* Ni3Fe2Te2O12 (R3), pair: Fe Ni: PET-OMATPES, in a cluster expansion on structures that the potential relaxed and DFT didn't ordering energy by a learned potential's cluster expansion 18 meV per atom
* MgAl2O(BO3)2 (R-3c): HSE06 formation energy -2.9 eV per atom
* iron tin sulfide (Fe5SnS8) (R-3m): r2SCAN formation energy -0.5 eV per atom
* sodium ytterbium oxide (NaYbO2) (R-3m): r2SCAN density 7.18 g/cm³, energy above competing phases -142 meV/atom, cohesive energy 5.01 eV/atom